[LDA] FeS, sheet, +1.5% uniaxial strain in its plane, at right angles to a shortest lattice vector: work function = 5.06 eV
[PBE] WReS4, sheet: work function = 4.32 eV
[PBE] Nb2S3Se, nanosheet, +4.8% in-plane biaxial strain (remark: doubtful): work function = 6.06 eV
[LDA] Zr2WTiSe8, sheet: work function = 5.26 eV
[PBE] TaHfTe4, nanosheet, +3% in-plane biaxial strain: work function = 4.54 eV
[PBE] MnCl3, sheet, on the lattice of TiCl3: work function = 6.38 eV
[LDA] Ti3S2Se4, sheet: work function = 5.64 eV
[PBEsol] WSSe, nanosheet (remark: doubtful): work function = 4.30 eV